[PBEsol] ScAlO3 (R3), -1.5% biaxial strain in the (0001) plane (remark: doubtful): hole mass (harmonic mean over directions) = 3.299 m_e
[LDA] MoTe2, nanosheet, +1.6% uniaxial strain in its plane, at right angles to a shortest lattice vector, other dimensions held: hole mass (harmonic mean over directions) = 0.631 m_e, energy relative to the unstrained cell = 2.588 meV/atom, uniaxial stress, positive in tension = 1.433 N/m
[LDA] Sn3SeO6 (P-1), -0.8% biaxial strain in the (001) plane (remark: doubtful): hole mass (harmonic mean over directions) = 2.206 m_e
[PBE] ZnK6Se4 (P63mc): hole mass (harmonic mean over directions) = 1.061 m_e
[PBE] CdMgSSe (P3m1), +3.6% uniaxial strain along [11-20]: hole mass (harmonic mean over directions) = 0.496 m_e
[LAK] Ag2BaGeS4 (I-42m), +3% biaxial strain in the (001) plane: hole mass (harmonic mean over directions) = 0.586 m_e, energy relative to the unstrained cell = 10.75 meV/atom, mean in-plane stress, positive in tension = 2.294 GPa
[PBEsol] Cd3Zn3S5Se (Cm): hole mass (harmonic mean over directions) = 0.325 m_e
[optB88-vdW] ordered MoS0.25Se1.75 (P3m1), +1.6% biaxial strain in the (0001) plane, other dimensions held: hole mass (harmonic mean over directions) = 0.969 m_e
[PBE] AlGaCu2O4 (P-3m1) (remark: doubtful): hole mass (harmonic mean over directions) = 4.203 m_e
[LAK] LiSbTe2 (R-3m): hole mass (harmonic mean over directions) = 0.606 m_e
[PBE+D3(BJ)] ordered Sb2S1.5Se1.5 (Pm), +1.2% biaxial strain in the (001) plane: hole mass (harmonic mean over directions) = 0.555 m_e, energy relative to the unstrained cell = 1.776 meV/atom, mean in-plane stress, positive in tension = 0.980 GPa
[GFN1-xTB (tight binding)] ordered Ge0.125Si0.875C (P3m1), +1.5% uniaxial strain along [0001], other dimensions held: hole mass (harmonic mean over directions) = 0.967 m_e, energy relative to the unstrained cell = 3.408 meV/atom, uniaxial stress, positive in tension = 6.354 GPa